Computed values

With r2SCAN meta-GGA, we obtain for Ir substituting for Ru (site 1 of 2) in RuCu3O6 (R-3) (1 in 4) (remark: doubtful) a substitution energy of 0.98 eV.
Calculations on an O-for-Cl substitution (OCl) in Cl6NbRb2 (No. 225) (1 out of 24) with SevenNet-l3i5 (machine-learned potential) yield a substitution energy of -1.40 eV.
With DFT (PBEsol), we obtain for a Fe-for-vanadium substitution (Fe_V) in ordered Zr0.5Ti1.5VC3 (No. 12) (1 out of 6) a substitution energy of 2.62 eV.
Calculations on a Mo-for-Cr substitution (MoCr) (6-fold site) in C2Cr3Ga (No. 194) (1 out of 24) with SevenNet-0 (machine-learned potential) yield a substitution energy of 0.11 eV.
With r2SCAN+D3(BJ), we obtain for a Sn-for-Sb substitution (SnSb) in ordered AlAs0.75Sb0.25 (No. 38) (1 out of 4) (remark: doubtful: it includes the strain energy of another functional's geometry) a substitution energy of 1.36 eV.
With r2SCAN meta-GGA, we obtain for Ga substituting for Sb in Sc4Ge2Sb (I-42d) (1 in 4) a substitution energy of 0.82 eV.
With DFT-LDA, we obtain for a Ga-for-Cd substitution (GaCd) (site 1 of 2) in ordered Cd0.5Zn0.5S (No. 8) (1 out of 8) (remark: doubtful: it includes the strain energy of another functional's geometry) a substitution energy of 1.01 eV.
With r2SCAN+rVV10, we obtain for a Te-for-Br substitution (TeBr) in ordered YOBr0.5I0.5 (No. 99) (1 out of 4) a substitution energy of 3.00 eV.
With HSE06 hybrid DFT, we obtain for a Zr-for-In substitution (ZrIn) in NaCl-type InTe (1 out of 16) (remark: doubtful: it includes the strain energy of another functional's geometry) a substitution energy of -1.16 eV.
Calculations on a Cd-for-Ga substitution (CdGa) in Al5GaSb6 (No. 146) (1 out of 4) with DFT (PBEsol) (remark: doubtful) yield a substitution energy of 0.64 eV.
Calculations on an In-for-Ga substitution (InGa) in AgGaSe4Zn2 (No. 6) (1 out of 4) with DFT (PBEsol) yield a substitution energy of 0.07 eV.
Calculations on an Au-for-Mg substitution (AuMg) (site 5 of 5) in InMg5 (No. 5) (1 out of 50) with SevenNet-l3i5 (machine-learned potential) yield a substitution energy of -0.99 eV.